Simulation summary

- LaBiFe2O6 in R3: TPSS net moment 0.0 μB/atom
- Li7O6Ta in R3, rhombohedral: hybrid DFT (HSE06) calculated smallest direct gap 6.319 eV
- GeO8Si3 in C2/m, monoclinic, -0.5% equibiaxial strain in (100): SevenNet-0+D3(BJ) (machine-learned potential) energy relative to the unstrained cell 0.632 meV/atom, mean in-plane stress, positive in tension -2.431 GPa
- Cr2I2OS in Pmm2, orthorhombic, external pressure of 1 GPa: r2SCAN+rVV10 calculated band gap 0.6 eV
- MoO6W in Cmm2, orthorhombic, external pressure of 9 GPa: PET-OMAD-S (machine-learned potential) volume 13 Å³/atom
- Fe2MnNi3 in C2/m, monoclinic, -1% equibiaxial strain in (100): MEAM (force field) volume 11 Å³/atom
- BaCuFSe in P4/nmm, tetragonal: WC (remark: without LO-TO splitting) top optical phonon 287 cm-1
- Mn2Fe2CoNi3 in P4mm, +3% biaxial strain in the (001) plane, other dimensions held: DFT (PBEsol) net moment 1.2 μB/atom
- ZnSiO3 (zinc metasilicate) in Ibam, orthorhombic, +1% equibiaxial strain in (100): PBE0@PBE calculated band gap 6.2 eV
- As3Ba5H in P63/mcm, hexagonal, at the lattice parameters of Sr5As3H: DFT (LDA) (remark: doubtful) mean electron mass 0.21 m_e
- FeLaO2S in P4/mmm, tetragonal: LAK density of states within about 0.2 eV of the Fermi level 0.259 states/eV per atom, spin polarisation near the Fermi level -21.36 %, largest spin moment on one atom 3.803 μB
- Bi2CS in Cm, monoclinic: SevenNet-l3i5 (machine-learned potential) (remark: doubtful: this method may have relaxed the cell to another structure than the given one; without LO-TO splitting) top optical phonon 372 cm-1
- InAl2Sb3 in P1, +4.5% uniaxial strain along [001]: DFT (PBE) (remark: doubtful: it relaxed to a cell whose proportions differ from the given one's by over 8%) hole mass (harmonic mean over directions) 0.056 m_e, energy relative to the unstrained cell 13.26 meV/atom, uniaxial stress, positive in tension 2.922 GPa
- LaYAl2O6 in R32, +3.6% uniaxial strain along [11-20], other dimensions held: DFT (r2SCAN) long-wavelength refractive index (mean over directions) 2.036
- Sn3SiO8 in C2/m: DFT (PBE) calculated smallest direct gap 1.385 eV
- PbSiBi2 in R3m: PBE+D3(BJ) density of states within about 0.2 eV of the Fermi level 0.529 states/eV per atom, mean Fermi velocity 7.933 10⁵ m/s
- Al2As5In4Sb in Cm, monoclinic, under biaxial strain of +2% in the (100) plane, other dimensions fixed: hybrid DFT (HSE06) calculated smallest direct gap 0.690 eV
- HfZr2VN4 in Pmm2, no spin: DFT (PBE) volume 11 Å³/atom
- CdFe4MnO8 in F-43m, cubic: PBE+U volume 12 Å³/atom
- SnGe4Se5 in Cm: DFT (PBEsol) lattice constant a 6.888 Å, lattice constant b 19.93 Å, lattice constant c 4.027 Å, density 5.852 g/cm³, mean distance to the nearest neighbour 2.682 Å, β of the conventional cell 124.3 °
- CsF6RbSn in P3m1, trigonal, under biaxial strain of +2% in the (10-10) plane, other dimensions fixed: PBE0@PBE calculated band gap 8.5 eV
- ZrTe (zirconium monotelluride) in Fm-3m, cubic: DFT (PBEsol) density 7.498 g/cm³, mean distance to the nearest neighbour 2.894 Å, lattice constant a 5.787 Å, mean distance from the Te site to its 6 nearest neighbours 2.894 Å
- InAlS3 in R-3: PET-OMAD-S (machine-learned potential) lowest optical phonon at the zone centre (negative if imaginary) 72.65 cm⁻¹
- BrMgPV in P4/mmm, tetragonal: DFT (PBE) calculated band gap 0.0 eV